Simulation summary

formula  space group  method  remark  net magnetic moment [μB per atom]
K3CrO8  I-42m  HSE06  the magnetic order is undecided  0.08
wurtz-stannite MgCu2SiSe4  -  HSE06  -  0.00